Calculated properties

## hydroxylated monoclinic HfO2(-111), with 2.3 terminal OH and 2.3 bridging OH per nm², surface Hf atom (bonded to 6 O, and to O of the adsorbate; 1.6 Å below the adsorbate-free surface's top heavy atom; one of 2 alike) beside the adsorbed product of the step O-Hf(OMe)3* + H2O → O-Hf(OH)(OMe)2* + MeOH (earlier: Hf(OMe)4 monomer binds at O-H and loses OMe as MeOH), coverage 0.76 per nm²
r2SCAN+rVV10 results
remark: the product may have lower forms
shortest bond length Hf-O: 2.01 Å
longest bond length Hf-O: 2.23 Å
bond length Hf-O (to the adsorbate): 2.19 Å